Calculated properties

compound	symmetry	case	theory	remark	surface energy per unit area [J/m²]
KTlZrF8(110)	C2/c	-	DFT (r2SCAN)	-	0.40
A15 Mo3Ir(210)	-	-	DFT (PBEsol)	-	3.15
Cs2HfO3(010)	Cmce	-	DFT (r2SCAN)	-	0.16
La3Zn3As3N2(310)	Pmmn	-	r2SCAN+rVV10	-	0.89
Mg3Ni5Pt(11-26)	R-3m	-	DFT (r2SCAN)	-	1.84
ZnBe4Se4S	P21	(301) surface	r2SCAN+rVV10	-	0.63
LiNb2S4(11-4)	C2/m	-	r2SCAN+rVV10	-	0.53
MnAlSi(103)	I4mm	spin polarization neglected	DFT (r2SCAN)	may be polar	2.44
CuAs(10-10)	P63/mmc	-	DFT (r2SCAN)	-	0.54
BaSr2GeO5(100)	I4/mcm	-	DFT (r2SCAN)	-	1.00
ZnBeAlPN4(110)	Pna21	-	DFT (r2SCAN)	-	1.95
BiSbS3(11-20)	R3m	-	r2SCAN+rVV10	-	0.48
Ru2Ta3O10	P42/mnm	(110) surface	DFT (r2SCAN)	-	1.17
In2GaAlN4(11-23)	R3m	-	r2SCAN+rVV10	may be polar	2.06
GdBi15Te15Se16S(1-10)	P1	-	r2SCAN+rVV10	-	0.42
Au2InAlS4(001)	I-42m	-	r2SCAN+rVV10	perhaps lowered by a distortion	0.28
HfGe11S24(12-3)	P2	-	r2SCAN+rVV10	-	0.65
SrCaBiTaO6(010)	P21	-	DFT (r2SCAN)	-	1.04
ScFeGa5(112)	P4/mmm	-	DFT (r2SCAN)	-	1.22
Fe2SiN3(310)	Cmc21	-	DFT (r2SCAN)	-	1.64
YAgScGaO5	P31m	(11-20) surface	DFT (r2SCAN)	may be polar	1.10
Ag5Ta4O12(111)	F-43m	-	DFT (r2SCAN)	-	0.65
Ba3Ge(PF6)8(101)	C2	-	r2SCAN+rVV10	-	0.10
SrMgO2(201)	Pnma	-	DFT (r2SCAN)	-	1.18
Sr2BiInS5(010)	Cmc21	-	r2SCAN+rVV10	-	0.60
ScMoGe(20-21)	P-62m	-	DFT (r2SCAN)	perhaps lowered by a distortion	1.69
Ni(NO3)2	P-1	(01-2) surface	DFT (PBEsol)	-	0.09
LiMgPtAl(111)	F-43m	-	DFT (r2SCAN)	-	1.01
lanthanum monophosphide(11-23)	P63/mmc	-	DFT (r2SCAN)	may be polar	0.97
ZnAl2Ge3Te3	C2/m	(001) surface	DFT (r2SCAN)	-	0.04
MgNbRhZn(110)	F-43m	-	DFT (r2SCAN)	-	1.84
Hf3Co2CuInSb2(100)	Imm2	spin polarization neglected	DFT (r2SCAN)	-	1.90